DFT results

When stannite Cu2HgGeS4 in I-42m is calculated with strained cells' levels (r2SCAN, without spin-orbit coupling), the deformation potential constant E_1 for electrons is 5.6 eV.
When LiH2PO4 in Pna21 is calculated with r2SCAN+rVV10, the magnetic moment per atom is 0.00 μ_B/atom.
We ran anisotropic Eliashberg theory in PBEsol on orthorhombic C2 In1 Nb4 in Cmcm and found that its superconducting transition temperature from anisotropic Eliashberg theory is 2.0 K.
We ran HSE06 on monoclinic La2 Li1 O6 Ru1 in P21/c and found that its calculated band gap is 2.55 eV.
When trigonal C1 N2 O2 Sm2 in P-3m1 is calculated with r²SCAN, the G-modulus is 25 GPa and the Young's modulus E is 70 GPa.
When B2 YRh is calculated with r²SCAN, the mass per unit volume is 7.99 g cm⁻³, the formation energy ΔE_cp relative to the most competing phases is -81 meV/atom, the cohesive energy is 5.65 eV atom⁻¹ and the density of states at the Fermi energy is 0.44 per eV per atom.
When MgZnS2 in Pna21 (temperature: 300) is calculated with PBEsol, the phonon thermal conductivity κ_ph in the best heat-conducting direction at 300 K (Boltzmann transport, PBEsol functional) is 12.09 W/m-K, the directionally averaged isotopically pure lattice thermal conductivity κ_lat at 300 K from the Boltzmann transport equation with the PBEsol functional is 11.76 W/m-K, the τ_4ph⁻¹/τ_tot⁻¹ of heat-carrying modes (300 K, BTE, PBEsol) is 10.6 %, the PBEsol BTE phonon MFP at 50% thermal conductivity accumulation at 300 K is 165.3 nm, the phonon thermal conductivity in the a direction at 300 K from the BTE with PBEsol force constants is 10.99 W/m-K and the κ_ph,b (300 K, PBEsol BTE) is 11.24 W/m-K.
We ran r2SCAN+rVV10 on monoclinic Al1 Na1 P3 Sr2 in C2/m and found that its formation energy is -1.07 eV atom⁻¹.
We ran r²SCAN on monoclinic Al3 Cu6 Zn1 in P21/m and found that its formation energy is -0.20 eV atom⁻¹.
When rhombohedral Gd6 Ir1 O12 in R-3 is calculated with Boltzmann equation in r2SCAN, the fraction of the phonon thermal conductivity carried by interband tunneling at 300 K (r2SCAN BTE) is 8.44 % and the average phonon broadening relative to mode frequency at 300 K from the BTE with the r2SCAN functional is 2.14 %.
When orthorhombic ordered MgSe0.8S0.2 in Immm is calculated with r²SCAN, the magnetic moment per atom is 0.00 μ_B/atom.
When orthorhombic ordered Sc0.5In0.5N in Pmc21 is calculated with G0W0 with the Bethe-Salpeter equation (from r2SCAN) (remark: estimated for the indirect exciton, with the direct one at 3.01 eV), the calculated optical bandgap at the G0W0/BSE level is 2.61 eV.
We ran r²SCAN on orthorhombic Na1 O4 Ti2(001) surface in Pnma and found that its specific surface energy is 0.84 J/m2.
We ran r²SCAN on hexagonal Hf1 Ni2 Sb1(10-11) surface in P63/mmc (no spin) and found that its workfunction is 4.04 eV.
When orthorhombic Cs2 F6 Pa1 in Cmcm is calculated with r2SCAN+rVV10, the formation energy is -3.74 eV atom⁻¹.
We ran r²SCAN on tetragonal Ag1 Ga2 Li1 Te4 in I-4 and found that its magnetic moment per atom is 0.00 μ_B/atom.